r2SCAN+rVV10 gives Tl2CuSnBr5 (Cmc2_1) a theoretical Eg^dir (with SOC) of 1.39 eV.